Calculated properties

Formula  Space group  Case  Functional  Remark  Result
Ta-Nb compound TaNb2  #139  (001) facet, 9.8 Å film  HSE06  -  N(E) within ~0.2 eV of EF 0.639 states/eV per atom
calcium manganese fluoride CaMnF5  #15  magnesium replacing manganese, 1 in 4  PBEsol  not the ground state  net μ_spin per cell 11 μB; largest local magnetic moment (spin contribution) 3.076 μB
TaNbW2  Fm-3m  (110) surface, 6.8 Å film  HSE06  -  work function 4.89 eV
Pb2FeNbO6  I4/mmm  Tl substituting for Pb, 1 in 6  PBEsol  not the ground state  cell length a 5.611 Å; cell parameter along the c axis 7.922 Å; average of the 12 shortest interatomic distances from the doping site 2.873 Å; change in average atomic volume -1.145 %
InGaAl6As6BiSb  #8  -  PBEsol  -  heat of formation -0.23 eV/atom
Ru-Ir-Co compound Ru2Ir3Co2  #12  -  PBEsol  -  longitudinal sound velocity vl (polycrystalline) 5.884 km/s; aggregate shear-wave velocity VS 3.451 km/s; ΘD (elastic) 486.2 K
Ba-Pd-Zn-Al compound BaPdZnAl  #160  (11-20) facet, 4.4 Å film  WC  -  work function 3.11 eV
Au4In4Sn3Sb  P1  neutral Au vacancy (next to 5 In and 3 Sn), 36-atom cell, from the pure elements  WC  doubtful: it includes the strain energy of another functional's geometry  formation enthalpy 0.77 eV
Al2GaB3N6  #157  (10-10) facet, 8.6 Å film  HSE06@PBE  -  valence band maximum below the vacuum level 6.03 eV
Sc5Si3  P63/mcm  -  HISS  -  N(E) within ~0.4 eV of EF 0.406 states/eV per atom
Fe-Pt compound Fe3Pt  #139  (100) facet, 3.7 Å film  r²SCAN  -  γ_surf 2.29 J/m²
Mg5Sb  Cmmm  (100) surface, 11.1 Å film  PBEsol+D3(BJ)  -  work function 3.72 eV
Ag2SnSbTe4  P2/m  -  r²SCAN  -  cell length a 7.410 Å; cell parameter along the b axis 4.307 Å; cell parameter along the c axis 7.472 Å
Ni-Cu-Al compound Ni3CuAl4  #229  cadmium replacing aluminum, 1 in 16  r²SCAN  -  cell length a 5.797 Å; average of the 8 shortest interatomic distances from the doping site 2.603 Å; change in average atomic volume 1.597 %
NiB2SiO6  #148  bismuth replacing nickel, 1 in 7  r²SCAN  -  cell length a 4.523 Å; cell parameter along the c axis 14.24 Å; average of the 6 shortest interatomic distances from the doping site 2.302 Å; change in average atomic volume 4.569 %
In2Al4AsSb5  #1  neutral arsenic antisite on the antimony site (site 1 of 5), 24-atom cell  r2SCAN0  -  computed width of the largest electronic gap close to EF 1.800 eV; computed energy gap between occupied and unoccupied states 1.800 eV
thorium monoantimonide  -  slab cut parallel to the (110) plane, about 11 Å thick, with La for the outermost Th  HISS  -  N(E) within ~0.2 eV of EF 0.575 states/eV per atom
magnesium gold germanide MgAu6Ge  #123  tin replacing germanium, 1 in 4  r²SCAN  -  ΔE_sub -0.60 eV
NbRhAl2  P4/mmm  -  r²SCAN  -  cell length a 2.941 Å; cell parameter along the c axis 6.900 Å; density ρ 6.951 g cm⁻³; ⟨dNN⟩ 2.633 Å; closest atom–atom distance 2.557 Å
gupeiite (triiron silicide)  -  bismuth replacing iron (next to 8 Fe), 1 in 24  r²SCAN  -  cell length a 5.713 Å; average of the 8 shortest interatomic distances from the doping site 2.524 Å; change in average atomic volume 4.972 %
CdI2-type hafnium disulfide  -  magnesium replacing hafnium, 1 in 9  r2SCAN+rVV10  -  cell length a 3.637 Å; cell parameter along the c axis 5.733 Å; average of the 6 shortest interatomic distances from the doping site 2.582 Å; change in average atomic volume -2.161 %
La2Co2BC3  #1  -  HLE17  -  computed band-gap energy 0.00 eV
Ag4In  R-3m  (10-11) surface, 10.3 Å film  HSE06  doubtful  N(E) within ~0.2 eV of EF 0.239 states/eV per atom
Cu2CdSiSe2Te2  #42  silver replacing copper, 25% Ag  TASK  -  computed width of the largest electronic gap close to EF 1.087 eV; computed energy gap between occupied and unoccupied states 1.087 eV